When Ir substituting for Co in FeCoAs (space group P31m) (1 in 9) is calculated with PBEsol+DMFT, the highest long-lived on-site d-electron moment in the paramagnetic (PM) phase is 2.081 Bohr magnetons and the largest instantaneous d-shell moment m_inst is 2.453 Bohr magnetons.
When MnP-type PdGe (space group Pnma) is calculated with PBEsol+DMFT, the highest long-lived on-site d-electron moment in the paramagnetic (PM) phase is 0.018 Bohr magnetons, the largest instantaneous d-shell moment m_inst is 0.779 Bohr magnetons and the quasiparticle mass enhancement factor m*/mb is 1.015.
We ran PBEsol+DMFT on CrZrTaC3 (space group Imm2, #44) and found that its highest long-lived on-site d-electron moment in the paramagnetic (PM) phase is 1.831 Bohr magnetons and its largest instantaneous d-shell moment m_inst is 2.511 Bohr magnetons.
We ran PBEsol+DMFT on CsKNiC4N4 (space group C2/c, #15) and found that its highest long-lived on-site d-electron moment in the paramagnetic (PM) phase is 0.027 Bohr magnetons and its largest instantaneous d-shell moment m_inst is 0.916 Bohr magnetons.
When Na at the Fe position (next to 4 Fe and 4 Si) in gupeiite (Fe3Si) (1 in 24) is calculated with PBEsol+DMFT, the highest long-lived on-site d-electron moment in the paramagnetic (PM) phase is 2.380 Bohr magnetons and the largest instantaneous d-shell moment m_inst is 2.631 Bohr magnetons.
We ran PBEsol+DMFT on LiZrRhSn (space group F-43m, #216) and found that its highest long-lived on-site d-electron moment in the paramagnetic (PM) phase is 0.000 Bohr magnetons and its largest instantaneous d-shell moment m_inst is 1.188 Bohr magnetons.
When HfMn3Pt12 (space group P4/mmm, #123) is calculated with PBEsol+DMFT, the highest long-lived on-site d-electron moment in the paramagnetic (PM) phase is 4.029 Bohr magnetons and the largest instantaneous d-shell moment m_inst is 4.125 Bohr magnetons.
When the (10-10) surface of Ti2TaZn6 (space group P6/mmm) (6.3 Å film) is calculated with PBEsol+DMFT, the highest long-lived on-site d-electron moment in the paramagnetic (PM) phase is 0.638 Bohr magnetons, the largest instantaneous d-shell moment m_inst is 1.837 Bohr magnetons and the quasiparticle mass enhancement factor m*/mb is 1.385.